Formula; Theory; Remark; Standard-state reduction potential referenced to SHE [V]
the aqueous half-reaction [Co(OH)3(H2O)3] + e⁻ ⇌ [Co(OH)3(H2O)]⁻ + 2 H2O; LC-ωPBE-D3(BJ)/SMD//B3LYP-D4 with no outer waters and a literature proton hydration energy; "the same calculation in ωB97M-V/SMD missed its lab check; the method's mean absolute error on like measurements is 0.44 V"; 1.06